Simulation summary

| compound | symmetry | functional | CBM effective mass [m0] |
|---|---|---|---|
| ordered Na₀.₅Li₀.₅Cl | P4/mmm, tetragonal | TPSS | 0.44 |